Computed values

We ran DFT (r2SCAN) on a Si dangling bond (backed by three N) near the interface of SiO2 on Si3N4 (6.8 Å into the a-Si3N4 from interface 1) (remark: one site in one model; a metastable level in HSE06; the glass itself may hold the carrier; a nearby site is lower; a lower state of another sort isn't counted; the same calculation in HSE06 missed its lab check) and found that its +1/0 trap level above the valence band edge of amorphous Si3N4 is 2.92 eV and its 0/-1 trap level above the valence band edge of amorphous Si3N4 is 2.69 eV.

We ran hybrid DFT (HSE06) on a 2Si+1Ga-backed N dangling-bond trap near Si3N4 on polar-face Al0.25Ga0.75N (1.1 Å into the amorphous Si3N4 from interface 1, the metal face, (0001), of Al0.25Ga0.75N against Si3N4) (remark: one site in one model; this method missed its lab check) and found that its 0/-1 trap level above the valence band edge of amorphous Si3N4 is 1.05 eV and its CTL (0/-1) depth below the a-Si3N4 CBM is 3.39 eV.

When an N vacancy near the interface of Si3N4 on the polar faces of GaN (3.4 Å into the amorphous Si3N4 from interface 1, the Ga face, (0001), of GaN against Si3N4, at a site bonded to 3 Si) is calculated with hybrid DFT (HSE06) (remark: one site in one model; this method missed its lab check), the 0/-1 trap level above the valence band edge of amorphous Si3N4 is 2.70 eV and the CTL (0/-1) depth below the a-Si3N4 CBM is 1.75 eV.